Computed values

At the HSE06 level, Zn on Ga's site next to a vacancy of P in zinc-blende GaP (F-43m) (charge +1, spin 1/2, about C3v symmetry, nucleus: P with 4 Ga at 2.32 to 2.39 Å, 2.32 Å from the atom with the most spin, mean of 6 alike) (remark: this charge is never the stable one; the isotropic part lacks core polarization) shows an isotropic ³¹P hyperfine coupling constant of 5.00 MHz and a ³¹P anisotropic hyperfine coupling constant b (A∥ = a + 2b) of 3.40 MHz.